Calculated properties

| compound | space group | case | method | electron work function [eV] |
|---|---|---|---|---|
| InPd4Sb3 | Imm2 | (010) surface, 11.2 Å film | DFT-r2SCAN | 4.98 |
| SbZnZr4 (101) surface | P4/mcc | 6.5 Å film | DFT-PBEsol | 3.69 |
| Hf3O (11-20) surface | P6322 | 13.8 Å film | DFT-HSE06 | 3.37 |
| IrPd2Zn5 (100) surface | I4/mmm | 3.9 Å film | BLYP | 3.63 |
| IrNb5Rh4 (110) surface | P4/mmm | 8.0 Å film | r2SCAN+D3(BJ)-ATM | 4.39 |
| Ge2Pd7Sn (100) surface | I4/mmm | 8.0 Å film | r2SCAN+SOC | 4.56 |
| Se10Sn4V | C2/m | 2D sheet, 1 layer | r2SCAN+D3(BJ) | 5.89 |
| Ti2V3Si4 | P21/c | (010) surface, 9.6 Å film | DFT (LDA) | 4.03 |